Simulation summary

amorphous HfO<sub>2</sub> film on amorphous SiO<sub>2</sub>, Si atom (bonded to 4 O at 1.58 to 1.71 Å; 3.1 Å from the defect's centre; 0.4 Å into the amorphous SiO2 from the interface) at interstitial H (charge +1; 2.3 Å into the amorphous SiO2 from the interface) in a stack by r2SCAN ΔSCF on HSE06 geometries (remark: atoms' shifts narrowly missed their lab check; one small model of the interface; includes a wider rearrangement of the stack; atoms move off their sites; the frozen core made Si's shifts 12% too large in test molecules) → core-level Si 2p binding-energy shift (relative to the same atom without the defect) 0.40 eV
gas-phase negative ion formation via e⁻ + MoCl<sub>2</sub>I → MoCl<sub>2</sub> + I⁻ by ωB97M-V//ωB97X-D3(BJ) (remark: not checked against measurements) → thermochemical threshold energy at 0 K -0.43 eV
TiBr<sub>4</sub> adsorbed on the Si-terminated C54-TiSi<sub>2</sub>(111) surface precovered with 8.8 Si atoms/nm², 1.36 nm² cell by RPBE//rev-vdW-DF2 (remark: the same calculation in rev-vdW-DF2 missed its lab check on clean surfaces) → adsorption energy (negative if bound) 0.40 eV
NH<sub>2</sub>* → NH* + H* step on the Ni-terminated δ-Ni<sub>2</sub>Si(100) slab (axes b < a < c) by optB88-vdW//rev-vdW-DF2 (remark: the same calculation in rev-vdW-DF2 missed its lab check) → activation barrier from the adsorbed reactant 1.57 eV
initially bare (100) surface of TiN after N→O exchange of 11.2 per nm², reaction N(surface) + 1/2 O2(g) → O(surface) + 1/2 N2(g), 0.71 nm² cell by r2SCAN+rVV10 (remark: not checked against measurements; the slab may be too thin) → mean reaction energy (from zero up to this coverage) -1.67 eV
a 5-atom In cluster on α-cristobalite SiO2(101) with 4.9 single silanols per nm², lowest form found, unreacted with the surface by r2SCAN+rVV10 (remark: this method missed its lab check) → binding energy per atom against isolated adatoms (positive if bound) 0.93 eV, binding energy per atom against free atoms (positive if bound) 1.62 eV, energy to split into adsorbed clusters of 3 and 2 atoms 2.11 eV
SiH2(NMe2)2 adsorbed on Ir(111), with a quarter layer of O in fcc hollows (2×2), coverage 0.98 per nm², reacted: split into SiC4H12N2 (on Ir and O), H (on O) and H (on Ir), 2 Si-H bonds opened by rev-vdW-DF2 (remark: not checked against measurements; other products may be lower) → reactive adsorption energy from the gas (negative if exothermic) -4.26 eV
rutile TiO2 with 1 Ba for Ti and 1 O vacancy in 8 formula units, lowest arrangement found, stress-free, space group Cm, the ideal rutile cell's axes a ≤ b, single domain at 0 K and fixed strain by GGA-PBEsol (remark: the same calculation in r2SCAN+rVV10 missed its lab check; the rutile cell is partly reconstructed; undoped rutile TiO2 comes out much too soft) → lowest principal static permittivity 12.2, middle principal static permittivity 28.6, highest principal static permittivity 38.6